Simulation summary

HSE06 hybrid DFT gives a (100) slab of monoclinic Rh3NiB2 (rhodium nickel boride) (space group C2/m) (slab thickness = 5.5 Å) (remark: doubtful: it includes the strain energy of another functional's geometry) a surface formation energy of 2.4 J/m^2.

DFT (PBEsol) gives orthorhombic Ag2GeSTe2(100) (space group Cmc21) (slab thickness = 19.5 Å) a surface formation energy of 0.1 J/m^2.

r2SCAN meta-GGA gives trigonal intermetallic Ni2AuSn2(11-20) (space group P3m1) (slab thickness = 8.5 Å) a surface formation energy of 1.0 J/m^2.

HSE06 hybrid DFT gives tetragonal intermetallic La5Ag3(110) (space group P4/mmm) (slab thickness = 10.6 Å) (remark: doubtful: it includes the strain energy of another functional's geometry) a surface formation energy of 0.7 J/m^2.